First-principles data

When RbDyS2 (R-3m) (at 600 kelvin) is calculated with r2SCAN+rVV10, the lattice thermal conductivity within one 100 nm grain (a) is 2.1 W/(m K), the lattice thermal conductivity within one 100 nm grain (b) is 2.1 W/(m K) and the lattice thermal conductivity within one 100 nm grain (c) is 1.1 W/(m K).

We ran r2SCAN on YNiP (P63/mmc) and found that its volume is 17 Å³ per atom.

We ran r2SCAN on ScIn(PO4)2 (I-4m2) and found that its elastic constant (C11) is 280 GPa, its elastic constant (C12) is 45.0 GPa, its elastic constant (C13) is 129 GPa, its elastic constant (C33) is 417 GPa, its elastic constant (C44) is 87.6 GPa and its elastic constant (C66) is 31.1 GPa.

We ran r2SCAN and r2SCAN+rVV10 on CuAl5Te8 (C2) and found that its refractive indices for light polarised (at θ = 11° from z and φ = 0° from x) is 2.771, its refractive indices for light polarised (at θ = 79° from z and φ = 180° from x) is 2.783 and its refractive indices for light polarised (along b) is 2.787.

We ran r2SCAN on Ag2PdCr2S6 (C2/m) and found that its isochoric specific heat at 298 K is 0.395 J/(g K).

We ran r2SCAN + SOC on Cd4TeSe3 (Pmm2) (remark: The undoped crystal's own electrons and holes change the coefficient by 10 μV/K or more up to 10¹⁸ per cm³ at 900 K, and the second set's often at heavier doping and lower temperature too. Those values hang on the gap, and on giving electrons and holes the same relaxation time. r2SCAN usually makes a gap too narrow. HSE06 gives these bands a gap of 1.16 eV) and found that its undoped Seebeck coefficient (a, 600 K) is -244 μV/K, its undoped Seebeck coefficient (a, 900 K) is -174 μV/K, its undoped Seebeck coefficient (b, 600 K) is -661 μV/K, its undoped Seebeck coefficient (b, 900 K) is -446 μV/K, its undoped Seebeck coefficient (c, 600 K) is -556 μV/K and its undoped Seebeck coefficient (c, 900 K) is -378 μV/K.

We ran r2SCAN+U on NiTe6O13 (R-3) (at 600 kelvin) and found that its frequency below which heat is carried (50%) is 34 cm-1 and its frequency below which heat is carried (90%) is 165 cm-1.

We ran HSE06 + SOC on AlGeS (R-3m) and found that its undoped conductivity over relaxation time (a, 600 K) is 0.0073 ×10¹⁸ per Ω m s, its undoped conductivity over relaxation time (a, 900 K) is 0.15 ×10¹⁸ per Ω m s, its undoped conductivity over relaxation time (c, 600 K) is 0.0012 ×10¹⁸ per Ω m s and its undoped conductivity over relaxation time (c, 900 K) is 0.024 ×10¹⁸ per Ω m s.

When CaAl2Te4 (P4/nbm) is calculated with HSE06 + SOC, the undoped Seebeck coefficient with scattering by density of states (900 K) is -955 μV/K.

We ran r2SCAN+U and HSE06 on FeB4O7 (P21/m) and found that its electronic permittivity is 3.16, its ionic permittivity is 5.86, its refractive index is 1.78, its birefringence is 0.038, its reflectance below the gap is 0.078 and its electronic polarisability is 9.23 Å³ per formula unit.

When holes in arsenopyrite-type RhP2 (P21/c) is calculated with r2SCAN + SOC (remark: The undoped crystal's own electrons and holes change the coefficient by 10 μV/K or more up to 10¹⁹ per cm³ at 600 K and up to 10¹⁹ at 900 K, and the second set's often at heavier doping and lower temperature too. Those values hang on the gap, and on giving electrons and holes the same relaxation time. r2SCAN usually makes a gap too narrow. HSE06 gives these bands a gap of 0.81 eV), the Seebeck coefficient at 900 K (doping 1e+18 per cm³) is 256 μV/K, the Seebeck coefficient at 900 K (doping 1e+19 per cm³) is 299 μV/K, the Seebeck coefficient at 900 K (doping 1e+20 per cm³) is 288 μV/K and the Seebeck coefficient at 900 K (doping 1e+21 per cm³) is 119 μV/K.

We ran r2SCAN+rVV10 and HSE06 on Cs2IrOCl5 (Cmcm) and found that its electronic permittivity is 3.16, its ionic permittivity is 2.86, its refractive index is 1.78, its birefringence is 0.047, its reflectance below the gap is 0.078 and its electronic polarisability is 24.6 Å³ per formula unit.